{"compound": "CsMgZnCl₅", "space_group": "C2/c, No. 15", "method": "r2SCAN+rVV10", "electron effective mass [electron masses]": 0.44}
{"compound": "LiCaUN₃", "space_group": "P2₁/m, No. 11", "method": "DFT-r2SCAN", "electron effective mass [electron masses]": 16.00}
{"compound": "C₄H₆N₂O₄", "space_group": "P1̄, No. 2", "method": "r2SCAN+rVV10", "electron effective mass [electron masses]": 5.50}
{"compound": "SrHo2S4", "space_group": "Pnma", "method": "DFT-r2SCAN", "electron effective mass [electron masses]": 0.52}